formula	symmetry	system	functional	result
Sr2Pd3ZnGa4	P-4m2	on the lattice of Sr2Au3ZnGa4	PBEsol	elastic constant C33 85.65 GPa; elastic constant C44 19.56 GPa; Poisson's ratio (Hill average) 0.371; longitudinal speed of sound in a polycrystal 3.581 km/s; transverse speed of sound in a polycrystal 1.623 km/s; elastic Debye temperature 198.6 K
trigonal RbTlZn2P2	P-3m1	-	LDA	elastic constant C33 60.47 GPa; elastic constant C44 21.01 GPa; Poisson's ratio (Hill average) 0.253; longitudinal speed of sound in a polycrystal 3.912 km/s; transverse speed of sound in a polycrystal 2.251 km/s; elastic Debye temperature 261.7 K
tetragonal Ag5Pt2	I4/mmm	-	r²SCAN	elastic constant C33 160.1 GPa; elastic constant C44 51.54 GPa; Poisson's ratio (Hill average) 0.365; longitudinal speed of sound in a polycrystal 3.766 km/s; transverse speed of sound in a polycrystal 1.735 km/s; elastic Debye temperature 228.3 K
hexagonal NaScS2	P63/mmc	-	LDA	elastic constant C33 102.5 GPa; elastic constant C44 25.24 GPa; Poisson's ratio (Hill average) 0.259; longitudinal speed of sound in a polycrystal 6.154 km/s; transverse speed of sound in a polycrystal 3.512 km/s; elastic Debye temperature 434.2 K
tetragonal Li3NbO4	I-42m	in the unit cell of Li3VO4	PBEsol	elastic constant C33 100.1 GPa; elastic constant C44 49.47 GPa; Poisson's ratio (Hill average) 0.345; longitudinal speed of sound in a polycrystal 6.026 km/s; transverse speed of sound in a polycrystal 2.930 km/s; elastic Debye temperature 447.4 K
rhombohedral MgCd2Sn2S5	R-3m	in the unit cell of MgCd2Sn2Se5	PBEsol	elastic constant C33 77.80 GPa; elastic constant C44 7.08 GPa; Poisson's ratio (Hill average) 0.390; longitudinal speed of sound in a polycrystal 3.440 km/s; transverse speed of sound in a polycrystal 1.459 km/s; elastic Debye temperature 171.3 K
rhombohedral ScRh4Ga3	R-3m	-	HSE06	elastic constant C33 337.0 GPa; elastic constant C44 88.22 GPa; Poisson's ratio (Hill average) 0.303; longitudinal speed of sound in a polycrystal 5.673 km/s; transverse speed of sound in a polycrystal 3.016 km/s; elastic Debye temperature 415.4 K
trigonal Sc3TiSn2N2	P3m1	-	r²SCAN	elastic constant C33 251.9 GPa; elastic constant C44 80.75 GPa; Poisson's ratio (Hill average) 0.227; longitudinal speed of sound in a polycrystal 6.417 km/s; transverse speed of sound in a polycrystal 3.812 km/s; elastic Debye temperature 496.4 K
tetragonal Mg5RhCu	P4/mmm	-	HSE06	elastic constant C33 79.21 GPa; elastic constant C44 28.46 GPa; Poisson's ratio (Hill average) 0.306; longitudinal speed of sound in a polycrystal 5.056 km/s; transverse speed of sound in a polycrystal 2.673 km/s; elastic Debye temperature 332.4 K
zircon-type LuVO4	-	-	PBEsol	elastic constant C33 317.2 GPa; elastic constant C44 46.51 GPa; Poisson's ratio (Hill average) 0.334; longitudinal speed of sound in a polycrystal 5.905 km/s; transverse speed of sound in a polycrystal 2.947 km/s; elastic Debye temperature 421.9 K
rhombohedral PtHgF6	R-3	-	r²SCAN	elastic constant C33 56.15 GPa; elastic constant C44 21.32 GPa; Poisson's ratio (Hill average) 0.366; longitudinal speed of sound in a polycrystal 2.667 km/s
tetragonal Ca2Ir4InSi3	P-4m2	-	HSE06	elastic constant C33 230.9 GPa; elastic constant C44 43.53 GPa; Poisson's ratio (Hill average) 0.352; longitudinal speed of sound in a polycrystal 4.789 km/s; transverse speed of sound in a polycrystal 2.287 km/s; elastic Debye temperature 294.3 K